Simulation summary

Crystal & System & Method & Remark & Internuclear distance of the oxygen-silicon bond [Å] & O–Si(ads) bond length [Å] \\
\hline
amorphous SiO2 surface at a coverage of 4.1 OH per nm² & surface O atom (bonded to Si, and to Si of the adsorbate; 0.4 Å below the adsorbate-free surface's top heavy atom) beside the adsorbed product of the step O-H* + Si2Cl6 → O-Si(SiCl3)Cl2* + HCl (SiCl3 = trichlorosilyl), coverage 0.69 per nm² & r2SCAN+rVV10 & one small patch, and a learned potential made the glass; the surface is metastable, as it has a lower form; the product may have lower forms & 1.62 & 1.61 \\